Calculated properties

At the rev-vdW-DF2 level, Ta(CH3)3Cl2/Si-terminated TaSi2(10-12) with an I precoverage of 6.5 nm⁻² (surface cell area 1.53 nm²) (remark: the surface itself rearranges; an adsorbed state may be short-lived; the search may have missed a lower arrangement of the layer) shows a net Bader charge on the adsorbate of -0.04 e, a work function change on adsorption of -0.07 eV and a highest harmonic wavenumber of the adsorbate of 3038 cm-1.

According to rev-vdW-DF2, CH adsorbed on Al/Cu-terminated θ-CuAl2(101) has a net Bader charge on the adsorbate of -1.97 e, a work function change on adsorption (one adsorbate per 1.41 nm²) of -0.07 eV and a highest harmonic wavenumber of the adsorbate of 2896 cm-1.

According to rev-vdW-DF2, SiH3Cl adsorbed at 1.3 iPr-amd nm⁻² precoverage on the Si-terminated CoSi2(111) surface (1.49 nm² cell, iPr-amd: N,N'-diisopropylacetamidinate) has a net Bader charge on the adsorbate of -0.08 e, a work function change on adsorption of 0.40 eV and a highest harmonic wavenumber of the adsorbate of 2232 cm-1.

According to rev-vdW-DF2, CH3CH2I on Mo(110) with 10.7 preadsorbed F atoms per nm² (surface cell area 1.12 nm²) (remark: the layer has a lower arrangement that the search missed) has a net Bader charge on the adsorbate of 0.17 e, a work function change on adsorption of -1.10 eV and a highest harmonic wavenumber of the adsorbate of 3093 cm-1.

At the r2SCAN+rVV10 level, C2H6-adsorbed hydroxylated m-HfO2 (001) surface, 7.6 bridging OH groups/nm² (molecular adsorption, coverage 0.95 nm⁻²) shows a net Bader charge on the adsorbate of 0.00 e and a vacuum level shift on adsorption of -0.13 eV.

At the rev-vdW-DF2 level, SiH3SiHSiH3 adsorbed on Si-terminated Mo3Si(110) precovered with 8.9 Si per nm² (1.35 nm² cell) shows a net Bader charge on the adsorbate of 0.17 e, a work function change on adsorption of -0.27 eV and a highest harmonic wavenumber of the adsorbate of 2161 cm-1.

According to r2SCAN+rVV10, Cl2 adsorbed on a bare AlN(10-10) slab (molecular adsorption, coverage 1.08 nm⁻²) (remark: at best metastable, as a reacted form is lower in r2SCAN+rVV10) has a net Bader charge on the adsorbate of -0.51 e and a vacuum level shift on adsorption of 1.00 eV.

At the rev-vdW-DF2 level, HCOO(ads) on Ru(0001) at a preadsorbed TMM coverage of 2.9 nm⁻² (1.02 nm² cell, tmm: trimethylenemethane) shows a net Bader charge on the adsorbate of -0.65 e, a work function change on adsorption of -0.04 eV and a highest harmonic wavenumber of the adsorbate of 2926 cm-1.

At the rev-vdW-DF2 level, RuCl4 adsorbate on RuSi(110) in the CsCl structure, terminated by both Ru and Si, carrying 14.4 preadsorbed Si per nm² (surface cell area 0.97 nm²) shows a net Bader charge on the adsorbate of -1.79 e, a work function change on adsorption of 0.89 eV and a highest harmonic wavenumber of the adsorbate of 314 cm-1.

At the rev-vdW-DF2 level, Ir(hfac)(CO)2 adsorbed on Ir(211) precovered with 7.7 NH per nm² (1.82 nm² cell, hfac: hexafluoroacetylacetonate) (remark: an adsorbed state may be short-lived; it may split as it lands) shows a net Bader charge on the adsorbate of -0.60 e, a work function change on adsorption of 0.43 eV and a highest harmonic wavenumber of the adsorbate of 3132 cm-1.

According to rev-vdW-DF2, Si2Cl6 on Si-terminated tetragonal MoSi2(112) with 4.8 preadsorbed I atoms per nm² (surface cell area 1.24 nm²) has a net Bader charge on the adsorbate of -0.03 e, a work function change on adsorption of 0.01 eV and a highest harmonic wavenumber of the adsorbate of 593 cm-1.

At the rev-vdW-DF2 level, H* on Si-terminated IrSi(011) (b < a < c) pre-covered with 12.7 F nm⁻² (surface cell area 1.57 nm²) (remark: the surface itself rearranges; the layer rearranges into a lower form than its reference; an adsorbed state may be short-lived; the layer has a lower arrangement that the search missed; the search may have missed a lower arrangement of the layer; may include a further rebuilding of the surface; the layer is metastable) shows a net Bader charge on the adsorbate of -0.02 e, a work function change on adsorption of -0.02 eV and a highest harmonic wavenumber of the adsorbate of 2139 cm-1.

According to rev-vdW-DF2, the AlH(acac) fragment on mixed-terminated (Al/Ru) RuAl(110) (acac: acetylacetonate) has a net Bader charge on the adsorbate of 0.80 e, a work function change on adsorption (one adsorbate per 1.01 nm²) of -1.28 eV and a highest harmonic wavenumber of the adsorbate of 3118 cm-1.

According to rev-vdW-DF2, (CH3)3CNH adsorbed on Al-terminated Al3Ta(110) precovered with 17.2 Al per nm² (1.4 nm² cell) has a net Bader charge on the adsorbate of -0.94 e, a work function change on adsorption of -0.55 eV and a highest harmonic wavenumber of the adsorbate of 3187 cm-1.

At the r2SCAN+rVV10 level, ZnEt2 adsorbed on fluorinated anatase TiO2(001), with 4.7 terminal F per nm² (molecular adsorption, coverage 0.78 nm⁻²) (remark: the real surface's reconstruction is left out) shows a net Bader charge on the adsorbate of 0.28 e and a vacuum level shift on adsorption of -0.82 eV.

At the r2SCAN+rVV10 level, SiH(NMe2)3 adsorbed on bare GaAs(110) (molecular adsorption, coverage 0.74 nm⁻²) shows a net Bader charge on the adsorbate of 0.06 e and a vacuum level shift on adsorption of -0.97 eV.

According to rev-vdW-DF2, Ta(NH)I3 adsorbed on the N termination of epsilon-TaN(10-11) (remark: a pose with a barely broken bond is lower; some starts fell apart, so it may be short-lived) has a net Bader charge on the adsorbate of -0.52 e, a work function change on adsorption (one adsorbate per 1.12 nm²) of 0.41 eV and a highest harmonic wavenumber of the adsorbate of 3375 cm-1.

At the rev-vdW-DF2 level, O2 on Rh(211) with 5.6 preadsorbed Cl atoms per nm² (surface cell area 1.07 nm²) (remark: an adsorbed state may be short-lived) shows a net Bader charge on the adsorbate of -0.69 e, a work function change on adsorption of 0.18 eV and a highest harmonic wavenumber of the adsorbate of 778 cm-1.

According to r2SCAN+rVV10, SiMe3(NHSiMe3) adsorbed on a free monolayer of WSe2 (molecular adsorption, coverage 0.66 nm⁻²) has a net Bader charge on the adsorbate of -0.02 e and a vacuum level shift on adsorption of 0.02 eV.

At the rev-vdW-DF2 level, F on tetragonal WSi2(112), Si-terminated and precovered with 16.9 F adatoms/nm² (surface cell area 1.24 nm²) (remark: the surface itself rearranges; the layer rearranges into a lower form than its reference; the layer has a lower arrangement that the search missed; may include a further rebuilding of the surface) shows a net Bader charge on the adsorbate of -0.82 e, a work function change on adsorption of -0.15 eV and a highest harmonic wavenumber of the adsorbate of 704 cm-1.

According to rev-vdW-DF2, atomic Co adsorbed on Al/Co-terminated CoAl(110) precovered with 4.4 AlCl per nm² (surface cell area 0.91 nm²) has a net Bader charge on the adsorbate of -1.50 e, a work function change on adsorption of -0.36 eV and a highest harmonic wavenumber of the adsorbate of 237 cm-1.